Computed values

HfZr₃Se₆Te₂ (space group Cm), Se-site Cl (Cl_Se) (site 4 of 6), substitution level 1/24 | r2SCAN+D3(BJ) | computed occupied-unoccupied gap: 0.000 eV
V₂SiO₅ (space group I4₁/amd), Si-site Al (Al_Si), substitution level 1/4 | HSE06 (remark: doubtful: the k-points may have missed a band edge, or a crossing of bands) | computed occupied-unoccupied gap: 0.137 eV
ZrNbO₄F (space group P222₁), O-site N (N_O) (next to 1 Nb), substitution level 1/16 | DD-PBE0 | computed occupied-unoccupied gap: 2.827 eV | total magnetic moment per cell: 1 Bohr magnetons | largest local magnetic moment (spin contribution): 0.662 Bohr magnetons
In₄Ga₄As₃Sb₅ (space group Cm), Sb-site Se (Se_Sb) (site 1 of 4), 20% Se doping | MS-B86bl | computed occupied-unoccupied gap: 0.000 eV
In3Al2N3P2 (space group Cm) | optB86b-vdW | computed occupied-unoccupied gap: 0.000 eV
SnHfSe3 (space group P-1), Ta substituting for Hf, 1 in 6 | HSE06 | computed occupied-unoccupied gap: 0.000 eV
FrMnF3 (space group Pm-3m), Cu substituting for Mn, 1 in 6 | r2SCAN | computed occupied-unoccupied gap: 0.322 eV
Sn3Ge8Si (space group Pmm2), P substituting for Sn (next to 2 Si and 2 Sn), 1 in 12 | LDA | computed occupied-unoccupied gap: 0.000 eV
Ca₂Zn₂As₃ (space group P1̄), Zn-site In (In_Zn) (site 1 of 2), substitution level 1/8 | r2SCAN+D3(BJ)-ATM | computed occupied-unoccupied gap: 0.000 eV
Al₄B₂As₃Sb₃ (space group Cm), Sb-site Sn (Sn_Sb) (site 2 of 3), substitution level 1/9 | HSE06 | computed occupied-unoccupied gap: 0.000 eV
Mg2PN3 (space group Cmc21), Sb substituting for Mg, 6.25% Sb | WC | computed occupied-unoccupied gap: 0.349 eV
TaPd11Sn4 (space group Ama2), far pair | PBEsol | computed occupied-unoccupied gap: 0.000 eV
CuZn₂AlS₄ (space group I4̄2m), Al-site Pb (Pb_Al), substitution level 1/5 | PBE0-1/3 | computed occupied-unoccupied gap: 1.777 eV | total magnetic moment per cell: 1 Bohr magnetons | largest local magnetic moment (spin contribution): 0.140 Bohr magnetons
β-PbO₂, Pb-site Mg (Mg_Pb), 12.5% Mg doping | r2SCAN | computed occupied-unoccupied gap: 0.000 eV
SnSi₂Ge₃ (space group Pm), Si-site Ga (Ga_Si) (site 4 of 4), 25% Ga doping | PBEsol | computed occupied-unoccupied gap: 0.000 eV
Sn₃Sb₄ (space group P4̄3m) | HSE06 | computed occupied-unoccupied gap: 0.196 eV